B2 RuHf by DFT-r2SCAN -> vib. free energy (50 K) 29 meV per atom, vib. free energy (100 K) 26 meV per atom, vib. free energy (200 K) 7 meV per atom, vib. free energy (298 K) -22 meV per atom, vib. free energy (600 K) -156 meV per atom, vib. free energy (1000 K) -393 meV per atom